DFT results

| crystal | symmetry | system | theory | remark | result |
|---|---|---|---|---|---|
| Al6Co5 | Immm | - | r²SCAN | - | Debye temperature from elastic constants 648.1 K |
| CrPt12Zn3 | P4/mmm | -1% biaxial strain in the (001) plane | PET-OMat-S (machine-learned potential) | - | average volume per atom 14.9 Å3/atom |
| B4As3P | P-43m | - | r²SCAN | - | bulk modulus K 149 GPa |
| LaNaSeSO8 | P3m1 | on the lattice of LaAgSeSO8 | GW (G0W0 from r²SCAN) | - | calculated smallest direct gap 7.583 eV |
| Ta2VScO8 | P2 | - | PBEsol | - | average volume per atom 11.2 Å3/atom |
| In6BSb7 | R3 | - | evGW@r²SCAN | - | calculated smallest direct gap 0.274 eV |
| Pt2PN3 | P21 | - | PBEsol | doubtful: the gap is so narrow that the bands may be inverted | electron effective mass 0.27 mₑ |
| B5AlN4P2 | R3 | (0001) biaxial strain, ε = +0.5% | LDA | - | electron effective mass 0.79 mₑ |
| ordered Sr0.5Ca0.5Sn0.5Ge0.5Se2 | P1 | - | HSE06 | doubtful: the cells may differ in a second way, such as a distortion that only some of them made, so their differences needn't come from the stated change | calculated bandgap 2.06 eV |
| Y8C2BiPb3 | Amm2 | (001) biaxial strain, ε = +0.8% | HSE12s | - | calculated bandgap 0.00 eV |
| MnAu7 | Fm-3m | on the lattice of MnRh7 | HSE06 | - | calculated bandgap 0.00 eV |
| Pd4Pt2NbZr | P4/mmm | - | TM | - | optical reflectance for 589 nm light 61.77 %; index of refraction at 589 nm 5.131; imaginary part of the refractive index at 589 nm 4.011; index of refraction at 193 nm 1.113; imaginary part of the refractive index at 193 nm 2.013 |